DFT results

Calculations on monoclinic Sn3In4Au4Sb (space group #6) with DFT-PBEsol (remark: doubtful) yield an excess enthalpy over a mechanical mixture of Amm2 AuInSn and Amm2 AuInSb of 3.272 meV per atom.
With SevenNet-l3i5+D3(BJ) (machine-learned potential), we obtain for cubic CaRbCl3 a V/N of 30.7 Å3/atom.
With rSCAN, we obtain for neutral H in an interstitial position in scheelite VLuO4 (supercell of 24 atoms) a net magnetic moment of the simulation cell (spin only) of 1 μB and a maximum local spin moment of 0.936 μB.
With DFT-PBEsol, we obtain for a film, in (001) orientation, of Co2MoB4 (~12 Å thick) a density of electronic states g(E) within roughly 0.2 eV on either side of the Fermi level of 0.400 states/eV per atom.